monoclinic AgZnNiF<sub>6</sub> (10-2) [C2/c, no. 15], top layer F, then 2 F, F, AgZnNi and 2 F, from the bulk band edges by r2SCAN+U → ionization energy 7.31 eV
rhombohedral Sr<sub>3</sub>CoIrO<sub>6</sub> (01-12) [R-3c, no. 167], top layer half a plane of SrCo, then O by r²SCAN → surface energy 1.27 J m-2